Simulation summary

BiNbTe4 (Imma), -0.5% biaxial strain in the (010) plane by optB88-vdW => E_strain 0.227 meV atom⁻¹, average in-plane stress (σ_xx + σ_yy)/2 (tensile > 0) -0.202 GPa
PdCo5 (P-6m2), under biaxial strain of -2.4% in the (11-20) plane by PET-OMat-S (machine-learned potential) => E_strain 13.47 meV atom⁻¹, average in-plane stress (σ_xx + σ_yy)/2 (tensile > 0) -7.572 GPa
IrPtNi2Si4 (Pm), under biaxial strain of -1% in the (100) plane by MACE-MPA-0 (machine-learned potential) => E_strain 2.276 meV atom⁻¹, average in-plane stress (σ_xx + σ_yy)/2 (tensile > 0) -2.694 GPa
Hf2TiSiO8 (I-4m2), +2.4% axial strain along [110] at fixed cross-section by PET-OMat-S (machine-learned potential) => E_strain 5.522 meV atom⁻¹, uniaxial tensile stress (negative in compression) 6.170 GPa
TiSnS4 (Imma), +0.5% axial strain in the [010] direction by LDA => E_strain 0.087 meV atom⁻¹, uniaxial tensile stress (negative in compression) 0.265 GPa
Co2AgCu2 (R-3m), under biaxial strain of -1.2% in the (0001) plane by EAM (force field) => E_strain 2.745 meV atom⁻¹, average in-plane stress (σ_xx + σ_yy)/2 (tensile > 0) -2.924 GPa
CoCr2O4 (F-43m), under biaxial strain of -2.25% in the (111) plane by PET-OMat-S (machine-learned potential) => E_strain 11.01 meV atom⁻¹, average in-plane stress (σ_xx + σ_yy)/2 (tensile > 0) -7.177 GPa
spinel CuRh2Se4, under biaxial strain of -1% in the (110) plane by PBEsol => E_strain 1.205 meV atom⁻¹, average in-plane stress (σ_xx + σ_yy)/2 (tensile > 0) -1.065 GPa
Ti3Co3Ge2Si (P-6), +2% biaxial (0001) strain at constant perpendicular cell length by SevenNet-0 (machine-learned potential) => E_strain 11.00 meV atom⁻¹, average in-plane stress (σ_xx + σ_yy)/2 (tensile > 0) 6.224 GPa
GaAl5N3P3 (Cm), under biaxial strain of +0.5% in the (001) plane by MACE-MPA-0 (machine-learned potential) => E_strain 0.351 meV atom⁻¹, average in-plane stress (σ_xx + σ_yy)/2 (tensile > 0) 0.742 GPa
InGaSb2 (P3m1), +2% biaxial (0001) strain at constant perpendicular cell length by PBEsol => E_strain 8.130 meV atom⁻¹, average in-plane stress (σ_xx + σ_yy)/2 (tensile > 0) 2.023 GPa
Fe3Co5B4 (Amm2), +3% uniaxial strain along [010] by PET-OMat-S (machine-learned potential) => E_strain 5.830 meV atom⁻¹, uniaxial tensile stress (negative in compression) 6.522 GPa
Sn3SiC4 (P-43m), under biaxial strain of +2.4% in the (001) plane by PET-OMat-S (machine-learned potential) => E_strain 12.81 meV atom⁻¹, average in-plane stress (σ_xx + σ_yy)/2 (tensile > 0) 5.643 GPa
SnPt2SSe5, sheet, +1% uniaxial strain in its plane, at right angles to a shortest lattice vector, other dimensions held by PBE => E_strain 0.779 meV atom⁻¹, in-plane uniaxial stress (+ tensile, − compressive) 0.676 N/m
WMoS4, 2D sheet, in-plane ε_xx = ε_yy = +1.5% by GFN1-xTB (tight binding) => E_strain 5.084 meV atom⁻¹, mean normal membrane stress (tension positive) 1.740 N/m
InAl2N3 (P3m1), under biaxial strain of -3% in the (0001) plane by PET-OMat-S (machine-learned potential) => E_strain 26.37 meV atom⁻¹, average in-plane stress (σ_xx + σ_yy)/2 (tensile > 0) -12.12 GPa